At the HSE06 hybrid DFT level, the (100) surface of IrRuBaAs2 (I-4m2, no. 119) (4.1 Å thick) shows a density of states within about 0.2 eV of the Fermi level of 0.326 states/eV per atom. According to HSE06 hybrid DFT, Ga on the W site in a sheet of WSeTe (12.5% Ga substitution) (remark: doubtful) has a work function of 5.15 eV. According to DFT-LDA, the (100) surface of MnBiS2Br (C2/m) (12.5 Å film) (remark: not the ground state; doubtful: it includes the strain energy of another functional's geometry) has a surface energy of 0.56 J/m². According to GGA-PBEsol, the (10-10) surface of Zn2IrSr (P63/mmc, no. 194) (11.2 Å thick) has a work function of 3.32 eV. At the GGA-PBEsol level, a neutral C interstitial in W5Ti3 (C2/m, no. 12) (24 atoms/cell) shows a density of states within about 0.4 eV of the Fermi level of 0.831 states/eV per atom. According to WC, PdNi2Si2 (P4/mbm) (remark: doubtful: it includes the strain energy of another functional's geometry) has a formation energy of -0.57 eV per atom. At the r2SCAN+SOC level, a neutral Ta vacancy (next to 2 Al, 6 Ta and 6 W) in Ta6W5Al (C2/m) (24-atom cell, from the pure elements) (remark: doubtful: it includes the strain energy of another functional's geometry) shows a formation energy of 4.26 eV. According to MN15-L, S on the O site in antiperovskite K3OBr (25% S substitution) has a calculated widest gap near the Fermi level of 0.820 eV and a calculated gap between filled and empty levels of 0.820 eV. At the GFN1-xTB (tight binding) level, IrCu6 (P-1) shows a volume of 14.1 Å³ per atom. At the WC level, Pt on the Ti site in L12 Rh3Ti (1 out of 8) shows a density of states within about 0.4 eV of the Fermi level of 0.912 states/eV per atom. According to r2SCAN meta-GGA, the (010) surface of Al2Au4Sr3 (C2/m, no. 12) (9.1 Å thick) has a work function of 3.22 eV. According to MACE-MPA-0 (machine-learned potential), the (10-10) surface of AlAu2Hf (P63/mmc, no. 194) (11.4 Å thick) has a surface energy of 1.72 J/m². According to HSE06 hybrid DFT, a neutral Ar interstitial in Ga6RhLa (P4/mmm, no. 123) (32-atom host supercell, chemical potentials taken from the elemental phases) (remark: doubtful: it includes the strain energy of another functional's geometry) has a formation energy of 6.17 eV. At the r2SCAN meta-GGA level, a neutral missing B atom in Ir6Ti2B (Fm-3m, no. 225) (36-atom host supercell, chemical potentials taken from the elemental phases) shows a formation energy of 0.24 eV. At the DFT-LDA level, Hf on the Ba site (site 2 of 3) in Ta2Ba4O9 (P63/m, no. 176) (1 out of 8) (remark: doubtful: it includes the strain energy of another functional's geometry) shows a substitution energy of -0.83 eV. According to r2SCAN+rVV10, the (11-20) surface of NiPdCo6 (P3m1, no. 156) (3.8 Å thick) has a work function of 4.55 eV.